Calculated properties

We ran r²SCAN+rVV10 on bis(cyclopentadienyl)ruthenium adsorbed on alpha-cristobalite SiO2(101) with 4.9 surface Si-H sites/nm² (1.63 nm² cell) and found that its d(H_ads–Si_surf), shortest is 3.06 Å and its Bader net charge of the adsorbate is 0.00 e.